DFT results

1. Ag2 O5 S2 Sc2 Sr3 [I4/mmm, tetragonal], free holes: r²SCAN+SOC largest ratio of power factor to scattering time at 300 K 10 ×10¹⁰ W/(m K² s), largest ratio of power factor to scattering time at 600 K 17 ×10¹⁰ W/(m K² s), largest ratio of power factor to scattering time at 900 K 21 ×10¹⁰ W/(m K² s)